Simulation summary

Q: What does r2SCAN+rVV10 give for the band of the bend of CH bonded to two C and Hf (mixed with the C-C stretch of CH bonded to two C and Hf; the highest in wavenumber of 5 such; 4 modes per cell) at the reacting site after the step O-Hf(C5H5)2Cl* + H2O → O-Hf(C5H5)2(OH)* + HCl (earlier: HfCp2Cl2 binds at O-H and loses Cl as HCl) on alpha-cristobalite SiO2 (101) surface carrying 4.9 × 10¹⁴ single silanols/cm² (1.6 nm² cell) (remark: the product may have lower forms)?
A: The portion of the band attributable to the stated motion is 59 %.